Simulation summary

Ba2TiMoO6 (space group Fm-3m) by DFT-r2SCAN => G-modulus 101 GPa, Young's modulus (Y) 256 GPa
ScAsS3 (space group Pnma) by DFT-r2SCAN => G-modulus 33 GPa, Young's modulus (Y) 85 GPa
Li2MgB4 (space group R-3m, no. 166), spin-orbit: if heavy by DFT-r2SCAN => logarithmic moment ω_log of the Eliashberg spectral function at the r2SCAN level, after any spin-orbit correction 59.1 meV, clean-limit λL (r2SCAN, SOC-corrected where applicable) 50 nm, ξ0 (clean limit, r2SCAN + any SOC correction) 70 nm, superconducting gap variation across the Fermi surface (r2SCAN, SOC-corrected where applicable) 197 %, λ⟨ω²⟩ (r2SCAN, with any SOC correction) 2535 meV²
magnesium ditelluride (space group Pbca, no. 61) by r2SCAN+rVV10 => G-modulus 23 GPa, Young's modulus (Y) 59 GPa
L12 Pd3Sn by DFT-r2SCAN => volumetric mass density 11.35 g cm⁻³, decomposition energy ΔEd (compound minus competing phases) -41 meV atom⁻¹, cohesion energy 4.39 eV/atom, total density of states (TDOS) at EF 0.21 per eV per atom
CsCuVO4 (space group Pna21) by r2SCAN+U => formation energy from the elements -1.92 eV/atom
Cs4K2Ti2O7 (space group P21/c, no. 14), temperature: 300 by Boltzmann equation in r2SCAN => mean phonon thermal conductivity at 300 K calculated with the r2SCAN functional 0.58 W m⁻¹ K⁻¹, lowest principal lattice thermal conductivity at 300 K from the phonon Boltzmann equation with r2SCAN force constants 0.53 W m⁻¹ K⁻¹, lattice thermal conductivity anisotropy ratio κ_max/κ_min at 300 K (BTE, r2SCAN) 1.17, mean phonon Γ/ω at 300 K (r2SCAN BTE) 6.82 %, off-diagonal share of the lattice thermal conductivity at 300 K from r2SCAN Boltzmann transport 42.45 %
Mo2In8Ga (space group P4/mmm, no. 123) by DFT-r2SCAN => volumetric mass density 7.34 g cm⁻³, cohesion energy 3.00 eV/atom, total density of states (TDOS) at EF 0.319 per eV per atom